r2SCAN+D3(BJ) predicts that a Se_Te center in CdI2-type titanium ditelluride (1 in 18) has a DOS near E_F (about ±0.4 eV) of 0.448 states/eV per atom.
MACE-MPA-0 (machine-learned potential) gives a V_O^{×} center in Pb2AlTaO6 (space group No. 148) (40-atom cell, from the pure elements) (remark: doubtful) an E_form of 5.0 eV.
HSE12s predicts that a (11-20) slab of InSnBi (space group No. 156) (8.5 Å film) (remark: doubtful) has a DOS near E_F (about ±0.2 eV) of 0.444 states/eV per atom.
DFT-r2SCAN predicts that an Al_i^{×} center in In3Al2AsSb4 (space group No. 5) (30-atom cell) has a calculated widest gap in the density of states around E_F of 0.530 eV and a calculated gap between the highest occupied and lowest unoccupied levels of 0.000 eV.
DFT (LDA) gives Sb substituting for Sn in Sn2GeTe4 (space group P-1) (1 in 10) (remark: doubtful: it includes the strain energy of another functional's geometry) a substitution energy of 0.3 eV.
DFT-r2SCAN gives BaSr2Zn (space group C2/m) a DOS near E_F (about ±0.4 eV) of 0.967 states/eV per atom.
PBEsol+D3(BJ) predicts that a (010) film of La6Ag5Al (about 8 Å thick ({110} on the underlying cubic axes), with Au for the outermost Ag) has a work function φ of 3.0 eV.
DFT-r2SCAN predicts that a V_Cu^{×} center in SrRuCuO5 (space group No. 15) (32-atom cell) has an average outward relaxation of the first-neighbor shell around the defect of 0.075 Å and a maximum atomic displacement in the host lattice of 0.424 Å.
PBEsol+SOC predicts that a (311) slab of awaruite (Ni3Fe) (4.2 Å film) has an E_surf of 2.7 J m-2.
DFT-r2SCAN gives a sheet of Mo5Se8Te2 a conduction band minimum below the vacuum level of 4.0 eV.
vdW-DF3-opt2 gives BaRh2In (space group No. 166) (remark: doubtful: it includes the strain energy of another functional's geometry) a formation energy from the elements of -0.3 eV per atom.
DFT-PBEsol predicts that a V_P^{×} center (site 1 of 3) in Nb8As3P5 (space group No. 35) (32-atom cell) has a DOS near E_F (about ±0.4 eV) of 0.385 states/eV per atom.
MACE-MPA-0 (machine-learned potential) gives Zr3Ti3CoS2 (space group No. 189) a polycrystalline shear modulus in the Voigt-Reuss-Hill approximation of 59.98 GPa, a Young's modulus E in the Hill approximation of 159.0 GPa, a C11 of 207.4 GPa, a C12 of 105.1 GPa, a C13 of 127.7 GPa and a C33 of 244.9 GPa.
LAK gives Ga substituting for Al (site 1 of 3) in Pt2NiAl3 (space group R3m) (1 in 12) a DOS near E_F (about ±0.4 eV) of 0.472 states/eV per atom.
DFT-HSE06 gives a Ge_Ti center (site 2 of 2) in D024 TiPt3 (1 in 12) a substitution energy of 2.5 eV.
DFT-HSE06 gives D019 WCo3 (space group P63/mmc) a DOS near E_F (about ±0.4 eV) of 0.354 states/eV per atom, a spin polarization near the Fermi level of 14.06 % and a highest spin magnetic moment among all atomic sites of 1.188 μB.
B3PW91 gives Ba2RuO2Se2 (space group No. 12) a calculated widest gap in the density of states around E_F of 2.055 eV, a calculated gap between the highest occupied and lowest unoccupied levels of 2.055 eV and a highest spin magnetic moment among all atomic sites of 1.554 μB.
PET-OMat-S (machine-learned potential) predicts that a V_N^{×} center (next to 3 Ge) in ZrGe5N8 (space group No. 82) (28-atom cell, from the pure elements) has an E_form of 2.0 eV.
DFT-r2SCAN gives a (110) slab of La3InGe (space group No. 69) (11.6 Å film) an E_surf of 1.1 J m-2.
r2SCAN+D3(BJ)-ATM predicts that the (001) surface of NbGa (space group I41/amd) (9.8 Å film) has a DOS near E_F (about ±0.2 eV) of 0.357 states/eV per atom.
DFT-r2SCAN gives Ti substituting for Mn in ScMnPd6 (space group P4/mmm) (1 in 4) an a-axis lattice constant of 3.942 Å, a c of 7.900 Å, an avg. dopant–NN distance (12 neighbors) of 2.755 Å and a ΔV/V (per-atom volumes) of -0.086 %.
r2SCAN+rVV10 gives CoNiAl6 (space group No. 160) a DOS near E_F (about ±0.2 eV) of 0.482 states/eV per atom, a spin polarization near the Fermi level of -25.29 % and a highest spin magnetic moment among all atomic sites of 1.779 μB.
DFT-r2SCAN predicts that a (001) slab of PtNiZn3 (space group No. 15) (4.3 Å film) has an E_surf of 1.3 J m-2.
DFT-r2SCAN predicts that an In_Ga center (next to 2 As and 2 Bi) in Ga4As3Bi (space group No. 5) (1 in 24) has a substitution energy of 0.4 eV.
DFT-r2SCAN predicts that a (001) slab of tetragonal barium molybdate (12.6 Å film) has an E_surf of 0.4 J m-2.
DFT-PBEsol predicts that Sr substituting for K in CsKO2 (space group C2/c) (1 in 8) has a total magnetization of the cell of 0.926 μB and a highest spin magnetic moment among all atomic sites of 0.030 μB.
HSEsol gives a (11-20) slab of Co2MoSi3 (space group No. 160) (5.7 Å film) a calculated energy band gap of 0.3 eV.
DFT-HSE06 gives an O_i^{×} center in Ti5Te (space group No. 65) (36-atom cell) a DOS near E_F (about ±0.4 eV) of 0.738 states/eV per atom.
DFT-PBEsol gives YTiNbIr2 (space group No. 119) a C33 of 243.2 GPa, a C44 of 42.69 GPa, a Hill-averaged Poisson ratio of 0.364, a v_L (polycrystal) of 4.750 km s⁻¹, a polycrystalline transverse sound velocity of 2.193 km s⁻¹ and a Debye temperature from elastic constants of 273.7 K.
DFT-r2SCAN gives Li substituting for Zn (site 4 of 4) in Be2Zn4SeTe5 (space group Cm) (1 in 12) an a-axis lattice constant of 15.60 Å, a b of 4.102 Å, a c of 9.951 Å, an avg. dopant–NN distance (4 neighbors) of 2.613 Å and a ΔV/V (per-atom volumes) of -0.443 %.
N12 predicts that PbGe4SeSTe3 (space group No. 8) (remark: doubtful: it includes the strain energy of another functional's geometry) has a formation energy from the elements of -0.1 eV per atom.
HSEsol predicts that Sc4Ru3Ga (space group No. 166) has a calculated energy band gap of 0.0 eV.